First-principles data

crystal  space group  case  theory  remark  result
monoclinic (P21/c) Hf0.5Zr0.5O2 with Ce on 9.38% of the cation sites  -  stress-free, one quasi-random Zr15Hf14Ce3O64 cell  PBEsol  -  shortest cell edge in the pseudocubic setting 5.161 angstrom; pseudocubic lattice parameter b_pc, with a_pc ≤ b_pc ≤ c_pc 5.218 angstrom; maximum pseudocubic lattice parameter 5.328 angstrom
monoclinic HfZrO4  Pc, no. 7  Ga_{i} diffusion, an ordered alloy, path: the lowest for long-range travel along one line, charge +3  PBEsol  not checked against measurements  E_m 1.93 eV
orthorhombic YSi  Cmcm, no. 63  yttrium-on-silicon-site plus silicon monovacancy pair  PBEsol  not checked against measurements  complex binding energy (energy released on pairing) for Si vacancy and Y on Si's site 1.60 eV
clean W(110) surface  -  reaction HfCp(NMe2)3 → C11H22HfN3* + H* (by C-H scission; HfCp(NMe2)3 = (cyclopentadienyl)tris(dimethylamido)hafnium) at a full inhibitor layer of methanesulfonic acid (bound by MeSO3H → CH3SO3* + ½ H2; 6.1 per nm²), 1.48 nm² cell  r2SCAN+rVV10  not checked against measurements; a product has no bond to the surface, and might desorb; includes a rearrangement of the surface; the inhibitors move aside, over an unknown barrier  reaction energy from the separated reactants to the adsorbed products -0.05 eV